Calculated properties

Compound, Space group, Method, Remark, Average electron effective mass [m0]
triclinic S3 Se1 Te1 Zn5, No. 1, GGA-PBEsol, -, 0.13
monoclinic ordered In0.5Ga0.5Se, No. 11, HLE16, -, 0.64
K2AcLuSe4, P2/m, GGA-PBEsol, doubtful, 0.48
monoclinic In3 Sc2 Se6 Y1, No. 12, r²SCAN, doubtful, 0.78
monoclinic As1 Au2 Cs3 K1 P1, No. 6, HSE, doubtful, 0.40
trigonal Cl2 S1 Sr2, No. 164, TASK, -, 0.66
rhombohedral Ca2 S4 Te1 Zn3, No. 160, r²SCAN, -, 0.24
orthorhombic Be4 Mg1 Se4 Te1, No. 44, mBEEF, -, 0.43
monoclinic Li1 S1 Sc1 Se1, No. 9, GGA-PBEsol, -, 1.07
monoclinic As1 In3 S2 Se4, No. 8, HSE06+D3(BJ), -, 0.43
monoclinic Au2 Be1 Br1 I3, No. 8, mTASK, -, 0.30
orthorhombic As2 Cs1 Li4 Rb1, No. 25, PBEsol+D3(BJ), -, 0.22
monoclinic I3 P1 Zn3, No. 6, TASK, -, 0.24
orthorhombic Br1 Cl1 Lu1 O2 Sc1, No. 25, r2SCAN+D3(BJ), doubtful, 2.51
CuSbTe2, Pnma, vdW-DF2, -, 0.34
rhombohedral Ba2 Bi1 La1 O6, No. 148, GGA-PBEsol, -, 0.53
monoclinic In1 S3 Sb1, No. 12, v2-sregTM, -, 0.46
triclinic Al2 Cd1 N8 P2 Zn3, No. 1, GGA-PBEsol, -, 0.32
Sr4SnSe5, R-3m, r²SCAN, -, 0.33
ScAlTa2O8, Imm2, r²SCAN, -, 0.96
YHOSe, P21/m, LDA, -, 1.46
rhombohedral Ba1 O8 Sr1 Te2, No. 148, HISS+SOC, -, 0.50
orthorhombic Pb1 S2 Zn1, No. 31, vdW-DF-cx, -, 0.28
orthorhombic Mg2 S3 Te1 Zn2, No. 38, LDA, -, 0.19
CdHg6S7, R3m, HISS, -, 0.09
orthorhombic K1 Li2 Sb1, No. 38, GGA-PBEsol, -, 0.20
tetragonal Nb1 O8 Si2 Y1, No. 119, LDA, doubtful, 2.02
rhombohedral Ga1 In3 Mg2 O8, No. 166, LDA, -, 0.26
triclinic H4 In1 S4 Tl3, No. 1, r2SCAN+D3(BJ), -, 0.31
cubic tricalcium silicate, No. 215, r2SCAN+rVV10, -, 0.45
BaScAgSe3, Cmcm, r²SCAN, -, 0.81
CsCaBr2Cl, Cmmm, TASK, -, 0.80